| Crystal | Symmetry | Theory | Remark | Result |
|---|---|---|---|---|
| NiP2O7 | No. 2 | r²SCAN+U | - | E_f -1.77 eV atom⁻¹ |
| ordered Ba0.8Ca0.2S | No. 166 | r²SCAN+rVV10 | - | K/G 1.76; longitudinal wave velocity 4.60 km s⁻¹; shear sound velocity 2.62 km s⁻¹; average sound speed v_avg 2.91 km s⁻¹; θ_D 277 K; minimal lattice thermal conductivity (k_min) 0.56 W/m-K |
| Ba2AgOsO6 | No. 87 | r²SCAN | - | nearest-neighbour Os–O distance 1.88 Å; nearest-neighbour Ag–O distance 2.34 Å; nearest-neighbour Ba–O distance 2.73 Å |
| ScHfTi | No. 187 | r²SCAN | - | interband contribution to ε_2 at 3 eV 15; interband contribution to ε_2 at 5 eV 6.7 |
| Cs3Ag2CdCl9 | No. 164 | r²SCAN+rVV10 | - | width of the hyperbolic frequency range 0.00 eV; avg. Im ε_inter for λ from 800 to 2500 nm 6.7 |
| CaSn2Ge | P4/mmm | r²SCAN | - | density of states at the Fermi energy 0.29 per eV per atom |
| Sc3AgIn2 | No. 123 | r²SCAN | - | E_f -0.45 eV atom⁻¹ |
| Hf6ZnIn2 | No. 189 | r²SCAN | - | unscreened free-carrier plasma energy ħω_p 3.86 eV; minimum principal-axis bare plasma energy ħω_p,min 1.70 eV; lowest plasmon frequency 15.53 eV; −ε′/ε″ (633 nm) 0.10; solar absorptance α_s (opaque) 45 %; visible light transmittance of a 10 nm film 25 % |
| SrLaPd | C2/m | r²SCAN | - | first-neighbor distance r(Pd–Pd) 2.90 Å; nearest-neighbour La–Pd distance 3.05 Å; nearest-neighbour Sr–Pd distance 3.19 Å |
| BaMn2O(PO4)2 | No. 5 | HSE06 | - | calculated lowest direct bandgap 3.37 eV |
| NiPt | No. 1 | r²SCAN | - | magnitude of the Pt spin magnetic moment with spin-orbit coupling 0.31 Bohr magnetons; net spin magnetisation including spin-orbit coupling 1.18 μB per formula unit |
| NbIr | No. 51 | r²SCAN | metallic, and in good metals electrons carry most of the heat | K/G 2.94; longitudinal wave velocity 5.15 km s⁻¹; shear sound velocity 2.49 km s⁻¹; average sound speed v_avg 2.80 km s⁻¹; θ_D 332 K; minimal lattice thermal conductivity (k_min) 0.89 W/m-K |